DFT results

At the DFT-r2SCAN level, ScInN2 (#160) ((0001)-plane biaxial strain: -1%) (remark: without LO-TO splitting) shows an ω_max(Γ) of 602 cm^-1. At the DFT (LDA) level, Cs2GeS3 (#12) shows a formation energy from the elements of -1.09 eV per atom. At the BEEF-vdW level, CsVCl6 (#148) shows a lowest optical phonon frequency at Γ (imaginary shown as negative) of 43.27 cm^-1. According to DFT-PBEsol, rutile SnO2 ((100)-plane biaxial strain: +0.75%) (remark: without LO-TO splitting) has an ω_max(Γ) of 727 cm^-1. In the lab, unstrained SnO2 (rutile, P42/mnm) shows a highest zone-centre phonon of 782 cm⁻¹ (single crystal, B2g).